Computed values

[SCAN] Pd10AlGaAs2 [I4/mmm] (remark: doubtful: it includes the strain energy of another functional's geometry): E_f = -0.60 eV atom⁻¹
[DFT-LDA] Ba3MgTa2S9 [P-3m1, No. 164] (remark: doubtful: it includes the strain energy of another functional's geometry): E_f = -1.63 eV atom⁻¹
[PET-OMAD-S (machine-learned potential)] ordered InP0.4Sb0.6 [Imm2, No. 44]: E_f = -0.10 eV atom⁻¹
[HSE] SrCaN4 [C2]: E_f = -0.32 eV atom⁻¹
[HSE] MgAl2SiO6 [R3, No. 146]: E_f = -3.01 eV atom⁻¹
[PET-OMat-S (machine-learned potential)] IrNi [Pm-3m, No. 221]: E_f = 0.14 eV atom⁻¹
[DFT-LDA] RbNa2P [R3m, No. 160] (remark: doubtful: it includes the strain energy of another functional's geometry): E_f = -0.28 eV atom⁻¹
[r²SCAN] Cr3AlN2 [P6_3/mmc, No. 194]: E_f = -0.50 eV atom⁻¹
[MS0] CsAgS3 [C2/c, No. 15] (remark: doubtful: it includes the strain energy of another functional's geometry): E_f = -0.51 eV atom⁻¹
[DFT-LDA] SrIr2SiGe [I4mm, No. 107] (remark: doubtful: it includes the strain energy of another functional's geometry): E_f = -0.81 eV atom⁻¹
[HSE] YAlC [Cmcm, No. 63] (remark: doubtful: it includes the strain energy of another functional's geometry): E_f = -0.51 eV atom⁻¹
[rVV10] C16H4F6P2S2 [P-1, No. 2]: E_f = -0.36 eV atom⁻¹
[GGA-PBEsol] MgScZr [I4mm, No. 107]: E_f = -0.04 eV atom⁻¹
[HSE] ZrTaAu8 [P4/m, No. 83] (remark: doubtful: it includes the strain energy of another functional's geometry): E_f = -0.19 eV atom⁻¹
[TPSS] Sr4Zr4O11 [Amm2, No. 38] (remark: doubtful: it includes the strain energy of another functional's geometry): E_f = -3.19 eV atom⁻¹
[AM05] Ni4Al [I4/m, No. 87] (remark: doubtful: it includes the strain energy of another functional's geometry): E_f = -0.33 eV atom⁻¹
[PET-MAD-S 1.6 (machine-learned potential)] PbAg2SnS4 [Imma, No. 74]: E_f = -0.35 eV atom⁻¹
[PET-OMat-S (machine-learned potential)] LaLu3As4 [Cmmm, No. 65]: E_f = -1.45 eV atom⁻¹
[MACE-MPA-0 (machine-learned potential)] K2Ge2Se5 [P2_1/c, No. 14]: E_f = -0.71 eV atom⁻¹
[r²SCAN] Ti4Ag3Au5 [I4mm, No. 107], I4mm ordering, 30% unlike pairs: E_f = -0.16 eV atom⁻¹
[GGA-PBEsol] Rb4LiI5 [Immm]: E_f = -1.54 eV atom⁻¹
[GGA-PBEsol] YbZn2P2 [P-3m1, No. 164]: E_f = -0.74 eV atom⁻¹
[PET-OMAD-S (machine-learned potential)] La3ZrIr2Rh2 [P4mm, No. 99]: E_f = -0.68 eV atom⁻¹
[r2SCAN+D3(BJ)] RbSnBi [P6_3mc, No. 186]: E_f = -0.35 eV atom⁻¹
[GGA-PBEsol] Sn4N [Cmce, No. 64]: E_f = 0.24 eV atom⁻¹
[rVV10] ordered SbSe1.5S0.5 [Cm, No. 8]: E_f = -0.24 eV atom⁻¹
[DFT-LDA] Re2CrMn3 [R-3m, No. 166] (remark: doubtful: it includes the strain energy of another functional's geometry): E_f = -0.13 eV atom⁻¹
[DFT-LDA] ZnIn2PbAs4 [I-42m, No. 121]: E_f = -0.10 eV atom⁻¹
[GGA-PBEsol] Cu2SiS3 [Cm, No. 8]: E_f = -0.38 eV atom⁻¹
[MACE-MPA-0 (machine-learned potential)] MgZn5S3Te3 [P3m1, No. 156]: E_f = -0.64 eV atom⁻¹
[DFT-LDA] Ta8BP3 [P422] (remark: doubtful: it includes the strain energy of another functional's geometry): E_f = -0.67 eV atom⁻¹
[r²SCAN] Al2Ge2Te7 [C2/m] (remark: doubtful: it includes the strain energy of another functional's geometry): E_f = -0.04 eV atom⁻¹